DFT results

| Formula | Symmetry | Functional | Result | lab value |
|---|---|---|---|---|
| RbAl2F7 | P4/mmm, #123 | r2SCAN | theoretical density 3.42 g/cc; decomposition energy ΔEd (compound minus competing phases) 52 meV/atom; energy of cohesion 5.10 eV atom⁻¹ | - |
| Fe2TiO5 | C2/c, #15 | r2SCAN | theoretical density 4.80 g/cc; energy of cohesion 5.79 eV atom⁻¹ | density = 4.81 g/cm³ (monoclinic, V3O5 type, single crystal, directly measured density, not X-ray) |
| Cs2LiAlF6 | Fm-3m, #225 | r2SCAN | theoretical density 4.50 g/cc; decomposition energy ΔEd (compound minus competing phases) 77 meV/atom; energy of cohesion 4.56 eV atom⁻¹ | - |
| ThCr2Si2-type LaCo2Si2 | I4/mmm, #139 | r2SCAN | theoretical density 6.41 g/cc; decomposition energy ΔEd (compound minus competing phases) -67 meV/atom; energy of cohesion 5.20 eV atom⁻¹; total DOS at the Fermi energy 0.58 per eV per atom | - |